TaMoCSe2 (P3m1); r2SCAN+rVV10; volume per atom: 16.9 A^3/atom
SrCa4CdS6 (#12); GGA-PBEsol; volume per atom: 22.6 A^3/atom
CaPdZnGe (#160); DFT-LDA; volume per atom: 19.3 A^3/atom
ordered WS1.5Te0.5 (#156), +2% uniaxial strain along [11-20]; r2SCAN+rVV10; volume per atom: 20.0 A^3/atom
Ti2GeO (#166); SevenNet-0 (machine-learned potential); volume per atom: 13.2 A^3/atom
Rb2In2PbSn (#99); MS-PBEl; volume per atom: 38.2 A^3/atom
MoWO4Cl4 (Pm); r2SCAN+rVV10; volume per atom: 23.7 A^3/atom
Sn3Ge8Si (P3m1); DFT-LDA; volume per atom: 24.3 A^3/atom
PdAuIn2 (#164); r2SCAN+D3(BJ)+SOC; volume per atom: 20.8 A^3/atom
NbS2 (niobium(IV) sulfide) (#166); DFT-LDA; volume per atom: 18.4 A^3/atom
Ta3Ag (#65); TM; volume per atom: 17.6 A^3/atom
RuWO5 (#107); DFT-LDA (remark: doubtful); volume per atom: 16.5 A^3/atom